Computed values

compound  space group  theory  mean atomic volume [A^3/atom]
Sc12Pt6In  Im-3  r2SCAN  21.2